DFT results

Compound; Symmetry; Method; Remark; Energy of mixing ΔE_mix (reference states: Be2SeTe and Cd2SeTe, both in space group P-4m2) [meV/atom]
Be1 Cd1 Se1 Te1; #25; DFT-HSE06; doubtful: it includes the strain energy of another functional's geometry; 73.65